{"formula": "Pd6AuSn12", "sg": "R-3", "case": "Au_Sn (q = 0) (4-fold site), 38-atom supercell, referenced to the pure elements", "xc": "PBEsol", "remark": "doubtful", "E_form [eV]": 0.56}
{"formula": "L1₁-ordered PtCu", "case": "Ag_Pt, 1/16 substitution", "xc": "r2SCAN+SOC", "DOS within ~0.4 eV of EF [states/eV per atom]": 0.459}